Simulation summary

r²SCAN+rVV10 run on rhombohedral PuIClF in R3m finished: calculated bandgap = 0.61 eV
r2SCAN meta-GGA run on BaMg5Ge2 in Immm finished: abs(CQ) for Ge = 10.4 MHz, highest ν_NQR(Ge) = 1.62 MHz
r2SCAN meta-GGA run on orthorhombic LiAgSrCl4 in Imma finished: r2SCAN Eg w/o SOC = 3.70 eV
r²SCAN+rVV10 run on monoclinic Cs2Ca2US6 in C2/m finished: average Bader volume of Cs = 37.4 Å3, average Bader volume of Ca = 13.5 Å3, average Bader volume of U = 17.3 Å3, average Bader volume of S = 33.9 Å3